{"compound": "N substituting for O near the a-SiO2/a-InGaZnO4 interface", "system": "3.0 Å from interface 1 on the amorphous InGaZnO4 side", "method": "HSE06", "remark": "one site in one model; one charge is only metastable; the glass itself may hold the carrier; includes a wider rearrangement of the stack; an unsure charge correction; this method missed its lab check", "transition level above valence band of amorphous InGaZnO4 (+5/+4) [eV]": 3.23}